compound	system	method	remark	lower bound on log10(r$_{uptake}$ on Ru(10$\bar{1}$0) / r$_{uptake}$ on SiO$_{2}$) at 150 °C	lower bound on log10(r$_{uptake}$ on Ru(10$\bar{1}$0) / r$_{uptake}$ on SiO$_{2}$) at 250 °C	lower bound on log10(r$_{uptake}$ on Ru(10$\bar{1}$0) / r$_{uptake}$ on SiO$_{2}$) at 350 °C	upper limit of log10(R_Ru(10$\bar{1}$0)/R_SiO$_{2}$) for uptake at 150 °C	upper limit of log10(R_Ru(10$\bar{1}$0)/R_SiO$_{2}$) for uptake at 250 °C	upper limit of log10(R_Ru(10$\bar{1}$0)/R_SiO$_{2}$) for uptake at 350 °C
bare Ru(10$\bar{1}$0) vs. a-SiO$_{2}$ (4.1 OH/nm²)	initial uptake of RuO4 with no inhibitor, precursor at 10 Pa	transition-state theory on r2SCAN+rVV10 (no better than guessing on published processes)	this method missed its lab check on sticking probabilities; first steps on ideal surfaces, not a film's selectivity; one patch of a glass that a learned potential made; the limits are for a further step that takes 1 s or no time; the slab has a lower form; this approach missed its lab check on selectivity; uptake on Ru(10-10) may be too high	11.3	10.0	9.1	23.4	22.0	21.1